With r²SCAN+rVV10, we obtain for Sc-doped, O-deficient tetragonal Hf₀.₇₅Zr₀.₂₅O₂ (P42/nmc) with Sc on 12.5% of cation sites and compensating vacancies on 3.12% of O sites (zero stress, one Hf₂₁Zr₇Sc₄O₆₂ special quasirandom structure (SQS)) an effective coordination number of Sc of 6.3, an average first-shell bond length of Sc of 2.146 angstrom, an effective coordination number of Hf of 6.8, an average first-shell bond length of Hf of 2.141 angstrom, an effective coordination number of Zr of 7.0 and an average first-shell bond length of Zr of 2.164 angstrom.